Simulation summary

crystal  symmetry  method  result  lab value
awaruite (FeNi₃)  -  r2SCAN meta-GGA  lattice constant a 3.514 Å; density 8.876 g/cm³; mean distance to the nearest neighbour 2.485 Å  a = 3.54 Å (L1_2)
BaCu₂Ga  C2/m  r2SCAN meta-GGA  lattice constant a 7.443 Å; lattice constant b 4.299 Å; lattice constant c 6.137 Å; density 6.180 g/cm³; mean distance to the nearest neighbour 2.653 Å; mean distance from Ba to its 14 nearest neighbours 3.560 Å  -